Simulation summary

Task: estimate the r2SCAN+rVV10 with independent particles and HSE06's gap, at long wavelengths result for hexagonal NaBaP [P-62m, hexagonal] (gap: HSE06, wavelength: 589, thickness: 500).
Answer: static refractive index in the independent-particle approximation 2.70 and long-wavelength birefringence in the independent-particle approximation 0.001

Q: What does r2SCAN+U with independent particles and HSE06's gap, at long wavelengths give for monoclinic FeS2O6F2 [C2, monoclinic] (gap: HSE06, wavelength: 589, thickness: 500)?
A: The static refractive index in the independent-particle approximation is 1.56 and the long-wavelength birefringence in the independent-particle approximation is 0.044.

Q: What does r2SCAN+rVV10 with independent particles and HSE06's gap, at long wavelengths give for triclinic Bi2OCl2F2 [P-1, triclinic] (gap: HSE06, wavelength: 589, thickness: 500)?
A: The static refractive index in the independent-particle approximation is 2.08 and the long-wavelength birefringence in the independent-particle approximation is 0.145.

Q: What does r2SCAN+U+rVV10 with independent particles and r2SCAN+U+rVV10's gap, at long wavelengths give for tetragonal SrCrO2 [P4/mmm, tetragonal] (gap: own, wavelength: 589, thickness: 500)?
A: The static refractive index in the independent-particle approximation is 2.37 and the long-wavelength birefringence in the independent-particle approximation is 0.259.

Task: estimate the r2SCAN with independent particles and HSE06's gap, at long wavelengths result for orthorhombic TlAgS [Pnma, orthorhombic] (gap: HSE06, wavelength: 589, thickness: 500).
Answer: static refractive index in the independent-particle approximation 3.29 and long-wavelength birefringence in the independent-particle approximation 0.153

Task: estimate the r2SCAN with independent particles and HSE06's gap, at long wavelengths result for hexagonal KZnP [P63/mmc, hexagonal] (gap: HSE06, wavelength: 589, thickness: 500).
Answer: static refractive index in the independent-particle approximation 2.62 and long-wavelength birefringence in the independent-particle approximation 0.669

Task: estimate the r2SCAN with independent particles and HSE06's gap, at long wavelengths result for monoclinic KTl2BSe3 [P21/m, monoclinic] (gap: HSE06, wavelength: 589, thickness: 500).
Answer: static refractive index in the independent-particle approximation 2.59 and long-wavelength birefringence in the independent-particle approximation 0.346

Task: estimate the r2SCAN+D4 with independent particles and HSE06's gap, at long wavelengths result for triclinic ZrNbI5 [P-1, triclinic] (gap: HSE06, wavelength: 589, thickness: 500).
Answer: static refractive index in the independent-particle approximation 2.73 and long-wavelength birefringence in the independent-particle approximation 0.642

Task: estimate the r2SCAN with independent particles and HSE06's gap, at long wavelengths result for Rb4CO2(C2O4)2 [P2/m] (gap: HSE06, wavelength: 589, thickness: 500).
Answer: static refractive index in the independent-particle approximation 1.55 and long-wavelength birefringence in the independent-particle approximation 0.249

Task: estimate the r2SCAN with independent particles and HSE06's gap, at long wavelengths result for orthorhombic K5Th2F13 [Amm2, orthorhombic] (gap: HSE06, wavelength: 589, thickness: 500).
Answer: static refractive index in the independent-particle approximation 1.48 and long-wavelength birefringence in the independent-particle approximation 0.003

Task: estimate the r2SCAN with independent particles and HSE06's gap, at long wavelengths result for triclinic BaS2O7 [P-1, triclinic] (gap: HSE06, wavelength: 589, thickness: 500).
Answer: static refractive index in the independent-particle approximation 1.51 and long-wavelength birefringence in the independent-particle approximation 0.017

Task: estimate the r2SCAN+rVV10 with independent particles and HSE06's gap, at long wavelengths result for hexagonal MnPO3F [P63mc, hexagonal] (gap: HSE06, wavelength: 589, thickness: 500).
Answer: static refractive index in the independent-particle approximation 1.62 and long-wavelength birefringence in the independent-particle approximation 0.002

Task: estimate the r2SCAN+D4 with independent particles and HSE06's gap, at long wavelengths result for orthorhombic TiGeTe2Se [Pnma, orthorhombic] (gap: HSE06, wavelength: 589, thickness: 500).
Answer: static refractive index in the independent-particle approximation 4.40 and long-wavelength birefringence in the independent-particle approximation 1.529

Task: estimate the r2SCAN with independent particles and r2SCAN's gap, at long wavelengths result for B1 SrTe (gap: own, wavelength: 450, thickness: 500).
Answer: static refractive index in the independent-particle approximation 2.37 and long-wavelength birefringence in the independent-particle approximation 0.000
Experiment gives it a refractive index of 2.408 (at 589 nm).

Task: estimate the r2SCAN with independent particles and HSE06's gap, at long wavelengths result for wurtzite MgS [P63mc] (gap: HSE06, wavelength: 589, thickness: 500).
Answer: static refractive index in the independent-particle approximation 1.97 and long-wavelength birefringence in the independent-particle approximation 0.015
In the lab, MgS (B1, Fm-3m) shows a refractive index of 2.271 (at 589 nm).

Task: estimate the r2SCAN+rVV10 with independent particles and HSE06's gap, at long wavelengths result for rhombohedral Zn2P2Se6 [R-3, rhombohedral] (gap: HSE06, wavelength: 589, thickness: 500).
Answer: static refractive index in the independent-particle approximation 2.80 and long-wavelength birefringence in the independent-particle approximation 0.477